First-principles data

At the PBE+D3(BJ) level, the manganese rhenium sulfide MnReS₄ (P1̄) shows a longest S bond length in the first coordination shell of 2.476 Å. According to DFT (r2SCAN), Ga4TeSeS2 (Fmm2) (-1% uniaxial strain along [001]) has a longest S bond length in the first coordination shell of 2.305 Å and a mean strain normal to the load axis of 0.152 %. At the DFT (PBEsol) level, the cobalt nickel tin sulfide Co₂NiSn₂S₂ (C2/m) (+1% uniaxial strain along [001]) shows a longest S bond length in the first coordination shell of 2.151 Å and a mean strain normal to the load axis of -0.269 %. At the DFT (r2SCAN) level, the copper tantalum sulfide CuTaS₃ (Pnma) (+1% biaxial strain in the (001) plane) shows a longest S bond length in the first coordination shell of 2.748 Å and an out-of-plane strain ε⊥ for the (001) orientation of -0.982 %. According to PBE+D3(BJ), the vanadium tin sulfide VSn₃S₈ (P2/m) (-1.5% uniaxial strain along [100]) has a longest S bond length in the first coordination shell of 2.579 Å and a mean strain normal to the load axis of 0.516 %. At the DFT (PBE) level, AuCu₂AsSe₃S (Cm) (-1.5% uniaxial strain along [001]) shows a longest S bond length in the first coordination shell of 2.463 Å and a mean strain normal to the load axis of 0.537 %. At the PBE+D3(BJ) level, WSnS4 (Pmma) (+0.5% uniaxial strain along [010]) shows a longest S bond length in the first coordination shell of 2.436 Å and a mean strain normal to the load axis of -0.127 %. At the rev-vdW-DF2 level, Ge₂SSe (Pmn2₁) shows a longest S bond length in the first coordination shell of 2.494 Å. According to DFT (PBE), alpha-manganous sulfate (+1.5% biaxial strain in the (100) plane) has a longest S bond length in the first coordination shell of 1.512 Å and an out-of-plane strain ε⊥ for the (100) orientation of -0.890 %. According to r2SCAN+D3(BJ), Mo2SSe2Te (Pm) (-3% uniaxial strain along [010]) has a longest S bond length in the first coordination shell of 2.438 Å and a mean strain normal to the load axis of 0.589 %. At the DFT (PBEsol) level, Pb₂SnS₂Se (Imm2) (+3% biaxial strain in the (001) plane) shows a longest S bond length in the first coordination shell of 3.053 Å and an out-of-plane strain ε⊥ for the (001) orientation of -2.152 %. At the PBE+D3(BJ) level, Sb₂SSeI₂ (P2₁/m) (-1.6% uniaxial strain along [001]) shows a longest S bond length in the first coordination shell of 2.687 Å and a mean strain normal to the load axis of 0.406 %. According to PBE+D3(BJ), the tantalum molybdenum sulfide TaMo₃S₈ (Imm2) (+1% uniaxial strain along [001]) has a longest S bond length in the first coordination shell of 2.449 Å and a mean strain normal to the load axis of -0.173 %. At the r2SCAN+D3(BJ) level, Mo₂SSe₃ (Imm2) shows a longest S bond length in the first coordination shell of 2.416 Å. At the DFT (PBEsol) level, the sodium lithium sulfide Na₂LiS₃ (Amm2) (-2% biaxial strain in the (001) plane) shows a longest S bond length in the first coordination shell of 2.149 Å and an out-of-plane strain ε⊥ for the (001) orientation of 1.242 %. At the r2SCAN+D3(BJ) level, demicheleite-(I) (BiSI) (Pnma) (-3% uniaxial strain along [100]) shows a longest S bond length in the first coordination shell of 2.745 Å and a mean strain normal to the load axis of 0.768 %.